First-principles data

r²SCAN gives Lu2ThS (R-3m) a signed distance to the hull of all other phases (positive above) of 22 meV per atom and a density of states at the Fermi level of 0.82 per eV per atom.
r²SCAN gives MgRuGe (P4/nmm) a signed distance to the hull of all other phases (positive above) of -87 meV per atom and a density of states at the Fermi level of 0.31 per eV per atom.
r²SCAN predicts that Li3Y2Co9O18 (C2/m) has a signed distance to the hull of all other phases (positive above) of 6 meV per atom.
r²SCAN+rVV10 gives BiBr (Pnma) a signed distance to the hull of all other phases (positive above) of 83 meV per atom.
r²SCAN predicts that Zn3Al (Pm-3m) has a signed distance to the hull of all other phases (positive above) of 39 meV per atom and a density of states at the Fermi level of 0.28 per eV per atom.
r²SCAN gives MgPd6BBi (P4/nmm) a signed distance to the hull of all other phases (positive above) of 27 meV per atom and a density of states at the Fermi level of 0.57 per eV per atom.
r²SCAN gives SrPd2Ga (P63/mmc) a signed distance to the hull of all other phases (positive above) of 28 meV per atom and a density of states at the Fermi level of 0.44 per eV per atom.
r²SCAN+rVV10 predicts that CsSb3Te2 (Cm) has a signed distance to the hull of all other phases (positive above) of 78 meV per atom.
r²SCAN+rVV10 gives NaSnBr3 (P63) a signed distance to the hull of all other phases (positive above) of 48 meV per atom.
r²SCAN predicts that CaTi4CN4 (R-3m) has a signed distance to the hull of all other phases (positive above) of 16 meV per atom and a density of states at the Fermi level of 0.29 per eV per atom.
r²SCAN predicts that Cs3GaTe3 (P63/m) has a signed distance to the hull of all other phases (positive above) of 53 meV per atom.
r²SCAN gives PdGa2 (Fm-3m) a signed distance to the hull of all other phases (positive above) of 20 meV per atom and a density of states at the Fermi level of 0.35 per eV per atom.